Calculated properties

Task: estimate the rev-vdW-DF2 result for the band of the scissor of NH2 bonded to two Hf (2 modes per cell) at the reacting site before the step N-H* + MoO2Cl2 → N-MoO2Cl* + HCl on aminated monoclinic HfO$_2$(001) covered with bridging NH$_2$ (3.8 per nm²) and bridging OH (3.8 per nm²) (1.1 nm² per periodic cell) (remark: not checked against measurements).
Answer: infrared intensity (per cell, field normal to the surface) 41 km/mol

Q: What does r2SCAN give for a Ga dangling bond (backed by three As) with Ge in place of the Ga near the interface of Al2O3 on In0.5Ga0.5As(110) (0.8 Å into In$_{0.5}$Ga$_{0.5}$As from interface 2, bottom In$_{0.5}$Ga$_{0.5}$As (110) face / Al$_2$O$_3$) (remark: one site in one model; shallow levels aren't counted)?
A: The stable charge across the gap of In0.5Ga0.5As is 0.00 e.

Task: estimate the r2SCAN result for an extra N atom in amorphous Ta50C25N25 (mean over cells, at the most stable site) (remark: a most stable site has a host atom moved to another place, and a lower one may have been missed; a learned potential made the glass).
Answer: distance from N to the nearest host atom 2.04 Å and coordination number of N 5

Q: What does HSE06 give for a complex of a Hf-for-Al substitution and a Zn-for-Al substitution (HfAl–ZnAl) in alpha-Al$_2$O$_3$ (R-3c) (global-minimum configuration found for each charge state) (remark: the supercell may bias an open shell's anisotropy; its two charges lie on unlike sites or axes; not checked against measurements)?
A: The transition level above the valence band top at a hydrostatic volume change of -1.5% (0/-1) is 7.381 eV, the transition level above the valence band top at a hydrostatic volume change of +1.5% (0/-1) is 7.293 eV, the transition level above the valence band top at -2% biaxial strain in the (001) plane (0/-1) is 7.299 eV, the transition level above the valence band top at +2% biaxial strain in the (001) plane (0/-1) is 7.091 eV, the transition level above the valence band top at -1% strain under uniaxial stress along [100] in the most favourable orientation (0/-1) is 7.309 eV and the transition level above the valence band top at +1% strain under uniaxial stress along [100] in the most favourable orientation (0/-1) is 7.266 eV.

Q: What does r2SCAN+rVV10 give for the reaction SiH4(g) → SiH3* + H* (dissociative adsorption) at the two atoms of one dimer (bare As and bare As) on clean AlAs(001)-c(4×4)β (the dimer is the middle one of its block, 1.28 nm² cell) (remark: not checked against measurements)?
A: The adsorption energy before reaction (negative if bound) is -0.22 eV.

Q: What does HSE06 give for Cd on Mg's site in MgO (Fm-3m) (net spin 1 μB at charge +1 and 0 μB at charge 0)?
A: The mass-weighted displacement ΔQ between the charge states (+1/0) is 0.93 amu^½ Å and the largest displacement of an atom between the charge states (+1/0) is 0.08 Å.

Task: estimate the HSE06 result for a Pd-for-Al substitution (PdAl) in ordered AlSb$_{0.125}$As$_{0.875}$ (F-43m) (ordered alloy, 16e site, 3 As + 1 Sb neighbours at a mean 2.49 Å) (remark: a lower state may be missing).
Answer: zero phonon line (hole capture at charge -1) 0.91 eV, relaxation energy (hole capture at charge -1) 0.20 eV, mean phonon energy (hole capture at charge -1) 27 meV, lower bound on the Huang Rhys factor (hole capture at charge -1) 7.5, classical barrier to nonradiative capture (hole capture at charge -1) 0.61 eV and emission peak if radiative (hole capture at charge -1) 0.70 eV

Task: estimate the HISS result for a complex of a Ge-for-Si substitution and a Mg-for-Si substitution (GeSi–MgSi) in 4H-CSi (P6$_3$mc) (hk configuration on Si sites, total magnetic moment 2 μ_B for q = 0 and 1 μ_B for q = -1) (remark: the pair isn't bound at some charges; such barriers missed their lab check, and real ones can be far lower).
Answer: Marcus capture barrier (hole capture at charge -1) 0.13 eV

Q: What does CCSD(T)//ωB97X-D3(BJ) give for the gas-phase ion-pair formation e⁻ + ZrCl4(NCMe) → ZrCl4⁻ + MeCN⁺ + e⁻ (NCMe: acetonitrile) (remark: not checked against measurements)?
A: The thermochemical threshold energy at 0 K is 11.29 eV.

Q: What does DD-PBE0 on HSE06 geometries give for Ir on Ga's site in wurtzite GaN (P63mc) (charge +1, spin 1/2, about Cs symmetry, nucleus: Ga with 4 N at 1.93 to 1.99 Å, 3.19 Å from the atom with the most spin, mean of 2 alike) (remark: the isotropic part lacks core polarization)?
A: The isotropic ⁶⁹Ga hyperfine coupling a is -11.2 MHz and the axial ⁶⁹Ga hyperfine coupling b (A∥ = a + 2b) is 0.90 MHz.

Task: estimate the r2SCAN result for an O atom (bonded to 2 In and 1 Ga; to 3 In and 1 Ga without the defect; 3.31 Å from the defect) at an O vacancy with one H 2.8 Å away (charge -1; as H on metal; the missing O was bonded to 4 In; the metals nearest to the vacant site are In at 1.7 Å, In at 2.0 Å, In at 2.2 Å, In at 2.4 Å and Ga at 3.4 Å) in amorphous mixed oxide of indium, gallium and zinc in the atomic proportions 3:2:1 (remark: such values missed their lab check; a learned potential made the glass; it may ionize in a larger cell; metals trap two of the electrons, and in HSE06 such forms are almost never as stable as charge +1; the sign means little, as η is near 1).
Answer: quadrupole coupling C_Q of ¹⁷O 2.88 MHz and field-gradient asymmetry η 0.95

Q: What does r2SCAN give for a Zn atom (bonded to 5 O; 3.82 Å from the defect) at an O vacancy holding one H (charge +1; as H on metal; the missing O was bonded to 3 In and 1 Zn; nearest metals In at 2.3 Å, In at 2.4 Å, In at 2.4 Å, Zn at 2.7 Å and In at 2.9 Å) in amorphous In-Zn oxide (In:Zn = 2:1) (remark: such values missed their lab check; a learned potential made the glass; the structure isn't a minimum in HSE06; includes a lasting rearrangement of the glass)?
A: The quadrupole coupling C_Q of ⁶⁷Zn is 12.3 MHz and the field-gradient asymmetry η is 0.82.

Task: estimate the HISS result for an As-for-O substitution (AsO) in baddeleyite (O$_2$Zr) (4-fold Zr-coordinated O site, mean distance 2.21 Å, total magnetic moment 0 μB for q = +5 and 1 μB for q = +4, metastable configuration for q = +5) (remark: it has rearranged away from the named sites; one charge is never the lowest (negative U); an unsure charge correction; the carrier changes its orbital on the way; one vibration describes it poorly; such barriers missed their lab check, and real ones can be far lower).
Answer: Marcus capture barrier (electron capture at charge +5) 0.21 eV

Task: estimate the B3LYP-D4/C-PCM result for the Si(NHSiH$_3$)(NH$_2$)$_2$-NHSiH$_3$ cluster (model of silicon nitride) at the second transition state of aqueous Si-N cleavage by HF$_2$⁻ with NH$_4$⁺ (3 further explicit waters, etchant at 1 mol/L, its parts already together, associative path; at this point: H transfer).
Answer: Si-N distance (bond to the leaving group) 1.732 Å and magnitude of the imaginary frequency 1094 cm-1

Task: estimate the LAK on r2SCAN+rVV10 geometries result for 2H-WSe2 (P63/mmc) with F on 2.08% of the Se sites (6.7×10²⁰ cm⁻³) (bulk layered crystal, periodic array of neutral dopants, at the undoped r2SCAN+rVV10 lattice, site symmetry m, no spin-orbit coupling) (remark: not checked against measurements; another form is close in energy, and other methods may prefer it).
Answer: share of the conduction band edge on F 0.7 % and spin splitting of the conduction band edge (minority minus majority) -0.012 eV

Task: estimate the LAK with a full core hole on r2SCAN geometries result for an O atom (neighbours Ga at 1.84 Å (which has 4 O), Ga at 2.17 Å (5 O), In at 2.19 Å (7 O), In at 2.34 Å (5 O)) in non-crystalline In-Ga oxide of metal composition In:Ga = 1:2 (lower-energy rearrangement of defect-free quenched sample 4, with a broadening of 1 eV, photon energies calibrated to the peak measured for ZnO) (remark: not checked against measurements; a learned potential made the glass).
Answer: peak cross-section of the O K-edge absorption (1st of 2 peaks) 1.11 Mb and peak cross-section of the O K-edge absorption (2nd of 2 peaks) 0.76 Mb

Task: estimate the r2SCAN on r2SCAN+rVV10 geometries result for a surface O atom (bonded to Si, and to Zn of the adsorbate; 0.4 Å below the adsorbate-free surface's top heavy atom) beside the adsorbed product of the step O-ZnCl* + H → O-Zn* + HCl (earlier: ZnCl2 binds at O-H and loses Cl as HCl) on (101) surface of α-cristobalite SiO$_2$ with a single-silanol density of 4.9 nm⁻² (at a coverage of 0.61/nm²) (remark: the product may have lower forms).
Answer: Bader charge of O (ground state) -1.47 e and Bader charge of O (with the core hole, counting its charge) -0.85 e

Q: What does harmonic transition-state theory on optB88-vdW//rev-vdW-DF2 give for CF$_3$CHO(a) → CF$_3$CO(a) + H(a) on the Ir(111) surface with a preadsorbed nitrogen density of 3.9 atoms/nm² (slab cell with a surface area of 1.03 nm²) (remark: the same calculation in rev-vdW-DF2 missed its lab check on clean surfaces' barriers)?
A: The log10 of the forward rate constant in s⁻¹ (200 °C) is 11.3, the log10 of the forward rate constant in s⁻¹ (300 °C) is 11.5, the log10 of the forward rate constant in s⁻¹ (400 °C) is 11.7 and the log10 of the backward rate constant in s⁻¹ (300 °C, per site at unit coverages) is 6.5.

Q: What does r2SCAN ΔSCF on r2SCAN+rVV10 geometries give for a C atom (bonded to 3 H and C) of intact adsorbed Pt(MeCp)Me3 on Ru(0001), with a quarter layer of O in hcp hollows (2×2) (coverage 0.99 per nm²) (remark: not checked against measurements; partly dissociated, with a bond stretched by over 18%)?
A: The core-level C 1s binding-energy shift (relative to C bonded to 3 H and C in gaseous Pt(MeCp)Me3, after adding the adsorbate-free surface's work function) is -1.18 eV, the initial-state part of the C 1s shift (relative to C bonded to 3 H and C in gaseous Pt(MeCp)Me3, after adding the adsorbate-free surface's work function) is 0.71 eV and the final-state (screening) part of the C 1s shift (relative to C bonded to 3 H and C in gaseous Pt(MeCp)Me3, after adding the adsorbate-free surface's work function) is -1.89 eV.

Q: What does binary-encounter-Bethe (BEB) theory on G0W0 levels//ωB97X-D3(BJ) give for gaseous CuCl(NMe3) (name: chloro(trimethylamine)copper) (remark: not checked against measurements)?
A: The total electron-impact ionization cross section at 10 eV is 0.280 Å², the total electron-impact ionization cross section at 12 eV is 1.05 Å², the total electron-impact ionization cross section at 15 eV is 2.49 Å², the total electron-impact ionization cross section at 20 eV is 5.78 Å², the total electron-impact ionization cross section at 30 eV is 11.1 Å² and the total electron-impact ionization cross section at 50 eV is 16.1 Å².

Q: What does r2SCAN give for a complex of a La-for-Zr substitution and H in an interstitial position (La$_{\mathrm{Zr}}$–H$_{\mathrm{i}}$) in ordered Hf$_{0.5}$Zr$_{0.5}$O$_2$ (Pc) (polar orthorhombic phase, Hf and Zr in alternate (001) planes, charge 0, C1 symmetry, local vibrational mode: the 2nd highest of 2, a bend or wag of H across its bond to O)?
A: The harmonic wavenumber is 939 cm-1 and the harmonic wavenumber (¹⁸O in place of ¹⁶O at an O 0.97 Å from the defect's H) is 937 cm-1.

Task: estimate the PBEsol on HSE06 geometries result for interstitial O (charge 0; 0.9 Å into the amorphous InGa3Zn2O8 from the interface; nearest its centre are O at 0.0 Å, O at 1.5 Å and Al at 1.9 Å) in a stack of non-crystalline Al$_2$O$_3$ layer over a non-crystalline InGa$_3$Zn$_2$O$_8$ underlayer (remark: atoms' shifts narrowly missed their lab check; one small model of the interface).
Answer: initial-state O 1s binding-energy shift caused by the defect (one atom 3.1 Å from the defect's centre, the lower in value of 2 sorts there) -0.12 eV, initial-state O 1s binding-energy shift caused by the defect (one atom 3.1 Å from the defect's centre, the higher in value of 2 sorts there) 0.15 eV and initial-state O 1s binding-energy shift caused by the defect (one atom 3.4 Å from the defect's centre) -0.20 eV

Task: estimate the LAK on r2SCAN geometries result for InN (space group P6_3mc) doped with 8.9×10²⁰ cm⁻³ of Si replacing 2.78% of the In atoms (periodic neutral impurities, r2SCAN lattice of the undoped host, spin-orbit coupling neglected) (remark: not checked against measurements).
Answer: number of free electrons per dopant 1

Q: What does r2SCAN+rVV10//rev-vdW-DF2 give for AlHF2 adsorbed on Al/Ru-terminated RuAl(110) (remark: the same calculation in rev-vdW-DF2 missed its lab check; the slab's lower magnetic state isn't used)?
A: The adsorption energy (negative if bound) is -3.07 eV and the formation energy (against Al(s), HF(g) and H2(g)) is -5.24 eV.

Task: estimate the HSE06 result for a Ru-for-Bi substitution (RuBi) in rhombohedral Bi$_2$Te$_3$ (remark: spin-orbit coupling matters here, and is left out; less sure for a partly filled d or f shell; this method missed its lab check).
Answer: transition level above valence band (0/-1) 0.33 eV and transition level below conduction band (0/-1) 0.54 eV

Task: estimate the r2SCAN molecular dynamics result for a recoiling Al atom in AlF3 (α-AlF3 structure, bonded to 6 F, 176-atom cell at 0 K, kicked about 3° off [11-20], 38° from pointing at a bonded neighbour, on a line that passes 0.2 Å from the Al atom 4.8 Å ahead, one trajectory after a recoil of 61.6 eV).
Answer: kinetic energy of the struck atom (at 406.91 fs) 0.14 eV and kinetic energy of the struck atom (at 607.14 fs) 0.04 eV

Q: What does HSE06 on r2SCAN geometries give for an In atom (bonded to 6 O; 2.60 Å from the defect) at interstitial H (charge -1; as a hydroxyl; nearest metals In at 2.6 Å, In at 2.8 Å, In at 2.8 Å, In at 2.8 Å and In at 2.8 Å) in non-crystalline In-Zn oxide of metal composition In:Zn = 5:1 (remark: such values missed their lab check, which had only other elements; a learned potential made the glass; it may ionize in a larger cell; metals trap two of the electrons, and in HSE06 such forms are almost never as stable as charge +1; includes a lasting rearrangement of the glass; the sign means little, as η is near 1)?
A: The quadrupole coupling C_Q of ¹¹⁵In is 225 MHz.

Q: What does ωB97M-V/SMD//B3LYP-D4 give for the aqueous-phase H$_2$O$_2$ oxidation of the SiH$_2$(SiH$_3$)-SiH$_3$ cluster model of Si at its Si-Si bond (with 4 extra water molecules treated explicitly, 1 mol L⁻¹ etchant, oxidation via a multistep mechanism) (remark: this method missed its lab check)?
A: The electronic energy of the reactant complex relative to the separated reactants is -19.2 kJ/mol, the electronic energy of the first transition state relative to the separated reactants (Si-O forms and 2 H transfers) is 52.5 kJ/mol, the electronic energy of the intermediate relative to the separated reactants (with the bond whole) is 44.3 kJ/mol, the electronic energy of the second transition state relative to the separated reactants (Si-O forms, Si-Si breaks and O-O breaks) is 67.0 kJ/mol and the electronic energy of the product complex relative to the separated reactants is -517.6 kJ/mol.

Task: estimate the HISS result for a Sb-for-Ga substitution (SbGa) in CuAu-I ordered In$_{0.5}$Ga$_{0.5}$As (net magnetization 0 μB (q = +2), 1 μB (q = +1)) (remark: such values missed their lab check).
Answer: relaxation energy (charge +2, from the geometry of charge +1) 0.22 eV, Huang Rhys factor (charge +2, from the geometry of charge +1) 13, effective phonon energy (charge +2, along the +2/+1 configuration coordinate) 16 meV, relaxation energy (charge +1, from the geometry of charge +2) 0.20 eV, Huang Rhys factor (charge +1, from the geometry of charge +2) 13 and effective phonon energy (charge +1, along the +2/+1 configuration coordinate) 15 meV

Task: estimate the LAK on r2SCAN+rVV10 geometries result for γ-InSe (R3m) doped with Cl on 3.12% of the Se sites (5.3×10²⁰ cm⁻³) (layered bulk crystal, neutral dopants repeated periodically, site touching 3 In in the upper half of its layer along z, lattice constants of the undoped crystal (r2SCAN+rVV10), SOC excluded) (remark: the same calculation in HSE06 missed its lab check).
Answer: computed change in the band gap (undoped host with as many electrons in jellium) 0.000 eV

Task: estimate the r2SCAN result for a complex of a Hf-for-Al substitution and the N self-interstitial (Hf$_{\mathrm{Al}}$–N$_{\mathrm{i}}$) in wurtzite AlN (P6$_3$mc) (charge state 0) (remark: such values missed their lab check).
Answer: initial-state N 1s binding-energy shift from the perfect crystal (one atom 1.0 Å from the defect's centre) 0.24 eV, initial-state N 1s binding-energy shift from the perfect crystal (one atom 1.5 Å from the defect's centre) 0.24 eV, initial-state N 1s binding-energy shift from the perfect crystal (one atom 2.3 Å from the defect's centre) -0.12 eV, initial-state N 1s binding-energy shift from the perfect crystal (one atom 2.4 Å from the defect's centre) 0.14 eV, initial-state N 1s binding-energy shift from the perfect crystal (one atom 2.8 Å from the defect's centre) -0.12 eV and initial-state N 1s binding-energy shift from the perfect crystal (one atom 3.1 Å from the defect's centre, the lower in value of 2 sorts there) -0.38 eV

Task: estimate the HSE06 (partly with r2SCAN force constants) + T-matrix result for a vacancy on B's site in BN (F-43m) (charge -3) (remark: not checked against measurements; the defect's scattering is probably a little low; a charged defect's resonance can depend on the cell's size; a lower structure may have been missed; this charge state may not be the stable one).
Answer: lowest resonant phonon-scattering frequency (sharp or broad, from the scattering phase shifts) 19 THz